Calculated properties

Crystal & Symmetry & Functional & Zero-frequency electronic refractive index & ε$_{inf}$ & Real refractive index (589 nm) & Birefringence in the long-wavelength limit & Optical birefringence at 589 nm & Abbe number V$_d$ \\
\hline
Ra$_3$Se$_4$Sr & Cmmm & r²SCAN+rVV10 shifted to the HSE06 gap & 2.17 & 4.72 & 2.29 & 0.003 & 0.005 & 12 \\